First-principles data

We ran HSE06 on Re_Ga in wurtzite GaN (charge +1, spin 1/2, about Cs symmetry, nucleus: Ga with 4 N at 1.94 to 1.98 Å, 3.28 Å from the atom with the most spin, mean of 2 alike) (remark: the isotropic part lacks core polarization) and found that its isotropic ⁶⁹Ga hyperfine coupling a is 39.3 MHz and its axial ⁶⁹Ga hyperfine coupling b (A∥ = a + 2b) is 3.41 MHz.